Computed values

Zr<sub>2</sub>TaS<sub>5</sub>Te (space group Cm) | r2SCAN-L (remark: doubtful) | density of electronic states g(E) within roughly 0.2 eV on either side of the Fermi level 0.408 states/eV per atom
MnFeCoNi (space group I-4m2), under 12 GPa pressure | PBEsol | density of electronic states g(E) within roughly 0.2 eV on either side of the Fermi level 1.124 states/eV per atom | mean carrier speed at the Fermi energy 2.575 10⁵ m/s | spin polarization ratio near the Fermi energy 34.51 % | maximum site-projected spin moment 1.756 Bohr magnetons | magnetocrystalline anisotropy energy E<sub>MCA</sub> (positive favors an easy axis) 0.021 meV/atom | MCA energy density (+ easy axis, − easy plane) 0.343 MJ/m³
La<sub>3</sub>Rh<sub>2</sub>CdGa<sub>2</sub> (space group Amm2) | r2SCAN | density of electronic states g(E) within roughly 0.2 eV on either side of the Fermi level 0.784 states/eV per atom
MgIr<sub>2</sub>Pb<sub>2</sub> (space group Pmmn), using the MgIr<sub>2</sub>Sn<sub>2</sub> cell parameters | rev-vdW-DF2 | density of electronic states g(E) within roughly 0.2 eV on either side of the Fermi level 0.424 states/eV per atom
La (space group Im-3m) | PBEsol | density of electronic states g(E) within roughly 0.2 eV on either side of the Fermi level 2.806 states/eV per atom | mean carrier speed at the Fermi energy 3.171 10⁵ m/s
Cu<sub>2</sub>GePbP<sub>4</sub> (space group I-4) | r2SCAN | density of electronic states g(E) within roughly 0.2 eV on either side of the Fermi level 0.481 states/eV per atom
ZrTiFe<sub>7</sub> (space group Cm) | r2SCAN (remark: doubtful) | density of electronic states g(E) within roughly 0.2 eV on either side of the Fermi level 0.636 states/eV per atom | spin polarization ratio near the Fermi energy -33.98 % | maximum site-projected spin moment 2.509 Bohr magnetons
ZrNiGe (space group P4/nmm), under 5 GPa pressure | PBEsol | density of electronic states g(E) within roughly 0.2 eV on either side of the Fermi level 0.503 states/eV per atom
NbRu<sub>2</sub>Zn (space group Fm-3m) | PBEsol | density of electronic states g(E) within roughly 0.2 eV on either side of the Fermi level 0.876 states/eV per atom | mean carrier speed at the Fermi energy 3.540 10⁵ m/s | G<sub>H</sub> 88.97 GPa | E<sub>Hill</sub> 237.8 GPa | c<sub>11</sub> 322.7 GPa | c<sub>12</sub> 201.6 GPa
Ta<sub>2</sub>Ni<sub>7</sub> (space group C2/m) | LDA | density of electronic states g(E) within roughly 0.2 eV on either side of the Fermi level 0.700 states/eV per atom
TiMoReSe6 (space group Cm) | optB88-vdW | density of electronic states g(E) within roughly 0.2 eV on either side of the Fermi level 0.240 states/eV per atom
TiPt<sub>7</sub> (space group Fm-3m) | optB86b-vdW | density of electronic states g(E) within roughly 0.2 eV on either side of the Fermi level 1.063 states/eV per atom
Au<sub>3</sub>Ag (space group I4/mmm) | LDA | density of electronic states g(E) within roughly 0.2 eV on either side of the Fermi level 0.267 states/eV per atom | mean carrier speed at the Fermi energy 12.37 10⁵ m/s
LaAg<sub>2</sub>Sn<sub>2</sub> (space group I4/mmm) | SG4 | density of electronic states g(E) within roughly 0.2 eV on either side of the Fermi level 0.261 states/eV per atom
Ge<sub>2</sub>Ga<sub>2</sub>S<sub>5</sub> (space group P-3m1), (0001) plane strained biaxially by -3.6%, remaining dimensions unchanged | SCAN | density of electronic states g(E) within roughly 0.2 eV on either side of the Fermi level 0.134 states/eV per atom
Nb<sub>3</sub>Cu<sub>4</sub> (space group I4/mmm) | MS-B86bl | density of electronic states g(E) within roughly 0.2 eV on either side of the Fermi level 0.662 states/eV per atom
In<sub>3</sub>S<sub>4</sub> (space group Cmmm), -3% [010] uniaxial strain, lateral dimensions fixed | BEEF-vdW | density of electronic states g(E) within roughly 0.2 eV on either side of the Fermi level 0.145 states/eV per atom | uniaxial stress (tension positive) -3.584 GPa
TaPt2Se3Te3 (space group Cm), at 4 GPa | r2SCAN+rVV10 (remark: doubtful: the average over energy may be far from the value at the Fermi level itself, and can even change the other way) | density of electronic states g(E) within roughly 0.2 eV on either side of the Fermi level 0.470 states/eV per atom
Ti<sub>6</sub>CSb (space group R-3) | SCAN+rVV10 | density of electronic states g(E) within roughly 0.2 eV on either side of the Fermi level 0.592 states/eV per atom
ZrPt<sub>2</sub>SSe<sub>5</sub> (space group P3m1), using the VPt<sub>2</sub>SSe<sub>5</sub> cell parameters | vdW-DF-cx | density of electronic states g(E) within roughly 0.2 eV on either side of the Fermi level 0.161 states/eV per atom
Co<sub>3</sub>Pt<sub>2</sub>Ni<sub>3</sub> (space group R-3m) | r2SCAN+rVV10 | density of electronic states g(E) within roughly 0.2 eV on either side of the Fermi level 0.857 states/eV per atom | spin polarization ratio near the Fermi energy -67.93 % | maximum site-projected spin moment 2.179 Bohr magnetons
SrCdO₂ (strontium cadmium oxide) (space group P4/mmm, No. 123) | PBEsol | density of electronic states g(E) within roughly 0.2 eV on either side of the Fermi level 0.059 states/eV per atom | G<sub>H</sub> 58.91 GPa | E<sub>Hill</sub> 150.3 GPa | c<sub>11</sub> 182.6 GPa | c<sub>12</sub> 85.08 GPa | c<sub>13</sub> 62.89 GPa
In<sub>2</sub>Te (space group Cmcm), under 1 GPa pressure | r2SCAN | density of electronic states g(E) within roughly 0.2 eV on either side of the Fermi level 0.343 states/eV per atom
L21-TiNi<sub>2</sub>Al, +0.8% isotropic strain within the (001) plane | PBEsol | density of electronic states g(E) within roughly 0.2 eV on either side of the Fermi level 0.856 states/eV per atom | mean carrier speed at the Fermi energy 2.969 10⁵ m/s | E<sub>strained</sub> − E<sub>unstrained</sub> 1.018 meV/atom | avg. in-plane stress (+ = tension) 1.490 GPa
ZrNb2Mn (space group P4/mmm), +4.5% uniaxial strain along [110], other dimensions held | revTPSS | density of electronic states g(E) within roughly 0.2 eV on either side of the Fermi level 0.991 states/eV per atom | mean carrier speed at the Fermi energy 3.479 10⁵ m/s
Al4N3Sb (space group P-4m2) | r2SCAN | density of electronic states g(E) within roughly 0.2 eV on either side of the Fermi level 0.297 states/eV per atom
Ti4CoPt (space group P4/mmm) | LDA | density of electronic states g(E) within roughly 0.2 eV on either side of the Fermi level 0.839 states/eV per atom | maximum site-projected spin moment 0.000 Bohr magnetons | spin polarization ratio near the Fermi energy -1.77 %
SrPdAs (space group P-6m2) | LAK (remark: doubtful: the average over energy may be far from the value at the Fermi level itself, and can even change the other way) | density of electronic states g(E) within roughly 0.2 eV on either side of the Fermi level 0.479 states/eV per atom
LiBa<sub>2</sub>AuAs<sub>2</sub> (space group P-6m2) | HSE06 | density of electronic states g(E) within roughly 0.2 eV on either side of the Fermi level 0.010 states/eV per atom
Nb3Ru3Ga2 (space group R3m), on the lattice of V3Ru3Ga2 | r2SCAN+SOC | density of electronic states g(E) within roughly 0.2 eV on either side of the Fermi level 0.648 states/eV per atom
MoCrPt<sub>6</sub> (space group P4/mmm), +2% isotropic strain within the (100) plane | PBEsol | density of electronic states g(E) within roughly 0.2 eV on either side of the Fermi level 0.912 states/eV per atom | spin polarization ratio near the Fermi energy 44.09 % | maximum site-projected spin moment 3.149 Bohr magnetons | E<sub>strained</sub> − E<sub>unstrained</sub> 11.75 meV/atom | avg. in-plane stress (+ = tension) 6.159 GPa
Zr<sub>4</sub>NbC<sub>4</sub> (space group I4/m) | WC | density of electronic states g(E) within roughly 0.2 eV on either side of the Fermi level 0.474 states/eV per atom